When Si–Si bond cleavage in the silicon cluster model SiH(OH)$_{2}$-SiH$_{3}$ by OH⁻ in the presence of N(CH$_{3}$)$_{4}$⁺ in aqueous solution (3 further explicit waters, etchant at 1 mol/L, its parts already together, associative path) is calculated with LC-ωPBE-D3(BJ)/SMD//B3LYP-D4 (remark: this method missed its lab check; rough, as its top isn't a saddle), the Gibbs free energy barrier at 25 °C (largest rise from the reactants or any preceding minimum) is 53.1 kJ mol⁻¹ and the log10(k$_{Eyring}$/s⁻¹) per bond at 25 °C with 1 mol/L pre-associated etchant is 3.5.
We ran LC-ωPBE-D3(BJ)/SMD//B3LYP-D4 on hydrolysis of the Si–N bond in the silicon nitride cluster model SiF$_{3}$-N(SiH$_{3}$)$_{2}$ by water in aqueous solution (6 further explicit waters, in pure water, associative path) (remark: this method missed its lab check; the vibrations don't confirm a saddle; ωB97M-V's Si-N barriers are far below those from measured etch rates) and found that its Gibbs free energy barrier at 25 °C (largest rise from the reactants or any preceding minimum) is 36.9 kJ mol⁻¹ and its log₁₀(k$_{TST}$/s⁻¹) per bond (pure H₂O, 25 °C) is 6.3.
We ran r²SCAN-D4/SMD//B3LYP-D4 on the aqueous cleavage of the Si-O bond of Si(C(CH3)3)(CH3)2-OSiH3 (a cluster model of a silylated oxide or low-k film) by F⁻ (3 further explicit waters, etchant at 1 mol/L, an alternative to the lowest path found, direct path with no adduct) (remark: this method missed its lab check) and found that its Gibbs free energy barrier at 25 °C (largest rise from the reactants or any preceding minimum) is 109.9 kJ mol⁻¹.
We ran ωB97M-V/C-PCM//B3LYP-D4 on the H$_{2}$F$_{3}$⁻-induced splitting of the Si–N bond of the water-solvated silicon nitride cluster Si(NH$_{2}$)F$_{2}$-NHSiH$_{3}$ (3 further explicit waters, etchant at 1 mol/L, an alternative to the lowest path found, associative path) (remark: this method missed its lab check; rough, as a constrained structure stands in for a saddle; ωB97M-V's Si-N barriers are far below those from measured etch rates) and found that its Gibbs free energy barrier at 25 °C (largest rise from the reactants or any preceding minimum) is 44.5 kJ mol⁻¹.
We ran r²SCAN-D4/SMD//B3LYP-D4 on the aqueous oxidation of the Si-Si bond of SiH(NH2)2-SiH3 (a cluster model of silicon-rich nitride) by H2O2 (3 further explicit waters, etchant at 1 mol/L, multistep oxidation) (remark: this method missed its lab check; rough, as its top isn't a saddle) and found that its Gibbs free energy barrier at 25 °C (largest rise from the reactants or any preceding minimum) is 47.6 kJ mol⁻¹ and its base-10 logarithm of the per-bond Eyring rate in s⁻¹ at 25 °C and an etchant concentration of 1 mol L⁻¹ is 4.4.
We ran DLPNO-CCSD(T)/CBS//B3LYP-D4 plus ωB97M-V/SMD solvation on the aqueous cleavage of the Si-O bond of Si(OH)F2-OSiH3 (a cluster model of SiO2) by HF (2 further explicit waters, etchant at 1 mol/L, associative path) (remark: this method missed its lab check) and found that its Gibbs free energy barrier at 25 °C (largest rise from the reactants or any preceding minimum) is 47.7 kJ mol⁻¹ and its base-10 logarithm of the per-bond Eyring rate in s⁻¹ at 25 °C and an etchant concentration of 1 mol L⁻¹ is 4.4.
When Hf–O bond cleavage of the Hf(OH)$_{3}$–OTi(OH)$_{3}$ cluster (a doped/mixed HfO$_{2}$ model) by HF plus H$_{3}$O⁺ in water (3 further explicit waters, etchant at 1 mol/L, its parts already together, a path on which the metal first binds the new group) is calculated with ωB97M-V/C-PCM//B3LYP-D4 (remark: this method missed its lab check; the metal has fewer neighbors than in many solids, so may react far more easily than its film; the metal may hold too few waters; ωB97M-V's barriers on metals are below measured ones; forms with a further bridge, which can be much lower, were left out), the Gibbs free energy barrier at 25 °C (largest rise from the reactants or any preceding minimum) is 81.5 kJ mol⁻¹ and the log10(k$_{Eyring}$/s⁻¹) per bond at 25 °C with 1 mol/L pre-associated etchant is -1.5.
When the Ti-N bond-breaking reaction in wet etching of an oxidized titanium nitride surface (modeled as the cluster TiF$_{3}$-NHTi(OH)$_{3}$) by aqueous HCl (3 further explicit waters, etchant at 1 mol/L, its parts already together, a path on which the metal first binds the new group) is calculated with r²SCAN-D4/SMD//B3LYP-D4 (remark: this method missed its lab check; the metal has fewer neighbors than in many solids, so may react far more easily than its film; the metal may hold too few waters; ωB97M-V's barriers on metals are below measured ones; forms with a further bridge, which can be much lower, were left out), the Gibbs free energy barrier at 25 °C (largest rise from the reactants or any preceding minimum) is 36.1 kJ mol⁻¹ and the log10(k$_{Eyring}$/s⁻¹) per bond at 25 °C with 1 mol/L pre-associated etchant is 6.5.
We ran r²SCAN-D4/SMD//B3LYP-D4 on the H$_{3}$PO$_{4}$-aided aqueous reaction of water with the SiBN model cluster Si(NH$_{2}$)$_{3}$-NHBH$_{2}$ that breaks the Si–N bond (3 further explicit waters, etchant at 1 mol/L, associative path) (remark: this method missed its lab check; probably overstates the barrier, as another protonated group would leave first; ωB97M-V's Si-N barriers are far below those from measured etch rates) and found that its maximum Gibbs energy rise from the reactants or any on- or off-path minimum to a later transition state at 25 °C is 94.3 kJ mol⁻¹ and its base-10 logarithm of the per-bond Eyring rate in s⁻¹ at 25 °C and an etchant concentration of 1 mol L⁻¹ is -3.7.
When the aqueous oxidation of the Si-Si bond of SiH(OH)-SiH2 in the ring SiH(OH)(SiH2)5 (a cluster model of amorphous silicon) by H2O2 (3 further explicit waters, etchant at 1 mol/L, multistep oxidation) is calculated with PBE0-D3(BJ)/SMD//B3LYP-D4 (remark: this method missed its lab check), the Gibbs free energy barrier at 25 °C (largest rise from the reactants or any preceding minimum) is 85.0 kJ mol⁻¹ and the base-10 logarithm of the per-bond Eyring rate in s⁻¹ at 25 °C and an etchant concentration of 1 mol L⁻¹ is -2.1.
We ran r²SCAN-D4/SMD//B3LYP-D4 on the aqueous cleavage of the Si-C bond of SiF3-C≡CH (a cluster model of a low-k film, as made or after a plasma) by OH⁻ (3 further explicit waters, etchant at 1 mol/L, associative path) (remark: this method missed its lab check) and found that its Gibbs free energy barrier at 25 °C (largest rise from the reactants or any preceding minimum) is 79.1 kJ mol⁻¹ and its base-10 logarithm of the per-bond Eyring rate in s⁻¹ at 25 °C and an etchant concentration of 1 mol L⁻¹ is -1.1.
We ran r²SCAN-D4/SMD//B3LYP-D4 on the reaction of NH$_{2}$O⁻ with Ge(GeH$_{3}$)$_{3}$-H (a germanium cluster model) in water that breaks the Ge–H bond (3 further explicit waters, etchant at 1 mol/L, direct path with no adduct) (remark: this method missed its lab check; ωB97M-V's barriers for Ge and SiGe are far above those from measured etch rates) and found that its Gibbs free energy barrier at 25 °C (largest rise from the reactants or any preceding minimum) is 111.9 kJ mol⁻¹ and its base-10 logarithm of the per-bond Eyring rate in s⁻¹ at 25 °C and an etchant concentration of 1 mol L⁻¹ is -6.8.
When Si-P bond breaking in the cluster SiF$_{3}$-PH$_{2}$, modelling phosphorus-doped silicon, by OH⁻ in aqueous solution (3 further explicit waters, etchant at 1 mol/L, associative path) is calculated with ωB97M-V/C-PCM//B3LYP-D4 (remark: this method missed its lab check), the Gibbs free energy barrier at 25 °C (largest rise from the reactants or any preceding minimum) is 52.8 kJ mol⁻¹ and the base-10 logarithm of the per-bond Eyring rate in s⁻¹ at 25 °C and an etchant concentration of 1 mol L⁻¹ is 3.5.
We ran ωB97M-V/C-PCM//B3LYP-D4 on the aqueous oxidation of the Ge-Si bond of GeH2(SiH3)-SiH3 (a cluster model of SiGe) by H2O2 (no further explicit waters, etchant at 1 mol/L, one-step oxidation) (remark: this method missed its lab check; ωB97M-V's barriers for Ge and SiGe are far above those from measured etch rates) and found that its Gibbs free energy barrier at 25 °C (largest rise from the reactants or any preceding minimum) is 169.0 kJ mol⁻¹ and its base-10 logarithm of the per-bond Eyring rate in s⁻¹ at 25 °C and an etchant concentration of 1 mol L⁻¹ is -16.8.
When the aqueous oxidation of the Si-C bond of Si(OSiH3)(OH)2-CH3 (a cluster model of a low-k organosilicate) by peracetic acid (3 further explicit waters, etchant at 1 mol/L, multistep oxidation) is calculated with ωB97M-V/SMD//B3LYP-D4 (remark: this method missed its lab check; B3LYP-D4 and ωB97M-V disagree, so the saddle may be misplaced; probably too high, as this functional overestimates saddles with a long O-O bond), the Gibbs free energy barrier at 25 °C (largest rise from the reactants or any preceding minimum) is 161.4 kJ mol⁻¹, the base-10 logarithm of the per-bond Eyring rate in s⁻¹ at 25 °C and an etchant concentration of 1 mol L⁻¹ is -15.5 and the dilute-limit log k at 25 °C (k = second-order Eyring rate constant per bond in M⁻¹ s⁻¹) is -15.5.
When the aqueous oxidation of the Si-H bond of Si(OSiH3)2(SiH3)-H (a cluster model of silicon's native oxide) by H2O2 with F⁻ (3 further explicit waters, etchant at 1 mol/L, its parts already together, multistep oxidation) is calculated with ωB97M-V/C-PCM//B3LYP-D4 (remark: this method missed its lab check), the Gibbs free energy barrier at 25 °C (largest rise from the reactants or any preceding minimum) is 85.0 kJ mol⁻¹ and the log10(k$_{Eyring}$/s⁻¹) per bond at 25 °C with 1 mol/L pre-associated etchant is -2.1.
We ran PBE0-D3(BJ)/SMD//B3LYP-D4 on the oxidation of the Si-H bond in the SiGe cluster model Si(GeH$_{3}$)(SiH$_{3}$)$_{2}$-H by aqueous peracetic acid (3 further explicit waters, etchant at 1 mol/L, one-step oxidation) (remark: this method missed its lab check; another saddle is lower in this method) and found that its Gibbs free energy barrier at 25 °C (largest rise from the reactants or any preceding minimum) is 125.2 kJ mol⁻¹ and its base-10 logarithm of the per-bond Eyring rate in s⁻¹ at 25 °C and an etchant concentration of 1 mol L⁻¹ is -9.1.
We ran PBE0-D3(BJ)/SMD//B3LYP-D4 on the aqueous cleavage of the Si-O bond of Si(OH)F2-OSiH3 (a cluster model of SiO2) by HF2⁻ (6 further explicit waters, etchant at 1 mol/L, associative path) (remark: this method missed its lab check) and found that its Gibbs free energy barrier at 25 °C (largest rise from the reactants or any preceding minimum) is 37.0 kJ mol⁻¹.
We ran PBE0-D3(BJ)/SMD//B3LYP-D4 on HF-induced Si-Cl cleavage in Si(SiH$_{3}$)$_{3}$-Cl (halogen-etched Si cluster model, aqueous) (no further explicit waters, etchant at 1 mol/L, direct path with no adduct) (remark: this method missed its lab check) and found that its Gibbs free energy barrier at 25 °C (largest rise from the reactants or any preceding minimum) is 156.4 kJ mol⁻¹ and its base-10 logarithm of the per-bond Eyring rate in s⁻¹ at 25 °C and an etchant concentration of 1 mol L⁻¹ is -14.6.
When the cleavage of the Si–O bond by aqueous HF$_{2}$⁻ in the Si(OSiH$_{3}$)(OH)$_{2}$-OSiH$_{3}$ cluster model of SiO$_{2}$ (2 further explicit waters, etchant at 1 mol/L, associative path) is calculated with DLPNO-CCSD(T)/CBS//B3LYP-D4 plus ωB97M-V/SMD solvation (remark: this method missed its lab check), the Gibbs free energy barrier at 25 °C (largest rise from the reactants or any preceding minimum) is 47.2 kJ mol⁻¹ and the base-10 logarithm of the per-bond Eyring rate in s⁻¹ at 25 °C and an etchant concentration of 1 mol L⁻¹ is 4.5.
When the cleavage of the Ga–O bond of [Ga(OH)$_{3}$-OSi(OH)$_{3}$]⁻ (a cluster model for gallium silicate) by OH⁻ in water (3 further explicit waters, etchant at 1 mol/L, hydrolysis) is calculated with ωB97M-V/SMD//B3LYP-D4 (remark: this method missed its lab check; continuum solvation is poor at so high a charge; the metal has fewer neighbors than in many solids, so may react far more easily than its film; the metal may hold too few waters; ωB97M-V's barriers on metals are below measured ones; forms with a further bridge, which can be much lower, were left out), the Gibbs free energy barrier at 25 °C (largest rise from the reactants or any preceding minimum) is 29.3 kJ mol⁻¹ and the base-10 logarithm of the per-bond Eyring rate in s⁻¹ at 25 °C and an etchant concentration of 1 mol L⁻¹ is 7.7.
When the oxidation of the Si–Ge bond in Si(OH)$_{3}$-GeH$_{3}$ (a cluster model of SiGe) by aqueous H$_{2}$O$_{2}$ in the presence of HF (3 further explicit waters, etchant at 1 mol/L, its parts already together, multistep oxidation) is calculated with ωB97M-V/C-PCM//B3LYP-D4 (remark: this method missed its lab check; ωB97M-V's barriers for Ge and SiGe are far above those from measured etch rates), the Gibbs free energy barrier at 25 °C (largest rise from the reactants or any preceding minimum) is 104.5 kJ mol⁻¹ and the log10(k$_{Eyring}$/s⁻¹) per bond at 25 °C with 1 mol/L pre-associated etchant is -5.5.
When the aqueous cleavage of the Ti-N bond of TiF3-NH2 (a cluster model of the oxidised surface of a nitride of Ti) by H3PO4 (3 further explicit waters, etchant at 1 mol/L, an alternative to the lowest path found, a path on which the metal first binds the new group) is calculated with ωB97M-V/C-PCM//B3LYP-D4 (remark: this method missed its lab check; the metal has fewer neighbors than in many solids, so may react far more easily than its film; the metal may hold too few waters; ωB97M-V's barriers on metals are below measured ones), the Gibbs free energy barrier at 25 °C (largest rise from the reactants or any preceding minimum) is 46.4 kJ mol⁻¹.
When the solution-phase Si-Si bond oxidation of Si(OH)$_{3}$-Si(SiH$_{3}$)$_{3}$ (Si cluster model, oxidizer: H$_{2}$O$_{2}$, solvent: water) (3 further explicit waters, etchant at 1 mol/L, multistep oxidation) is calculated with ωB97M-V/SMD//B3LYP-D4 (remark: this method missed its lab check), the Gibbs free energy barrier at 25 °C (largest rise from the reactants or any preceding minimum) is 93.2 kJ mol⁻¹, the base-10 logarithm of the per-bond Eyring rate in s⁻¹ at 25 °C and an etchant concentration of 1 mol L⁻¹ is -3.5 and the dilute-limit log k at 25 °C (k = second-order Eyring rate constant per bond in M⁻¹ s⁻¹) is -3.5.